## perovskite BaTiO3, stress-free, space group R3m, pseudocubic axes a ≤ b ≤ c
LDA results
remark: not checked against measurements
polar displacement parallel to a averaged over titanium sites: 0.077 Å
avg. Ti polar shift ∥ b: 0.077 Å
average Ti polar off-centering along c: 0.077 Å

## dissociation of adsorbed MoO2I2 into adsorbed MoO2I and I on O-precovered Mo(110) (10.7 O atoms per nm²), 1.12 nm² cell
r²SCAN+rVV10//rev-vdW-DF2 results
remark: the same calculation in rev-vdW-DF2 missed its lab check on clean surfaces' barriers; the layer rearranges into a higher form than its reference, and a lower one may exist; the layer has a lower arrangement that the search missed; the barrier may be far too high, as the path may not begin at the reactant's lowest pose; no saddle was found on the path
highest energy on the proposed pathway, referenced to products adsorbed on separate slabs: 1.09 eV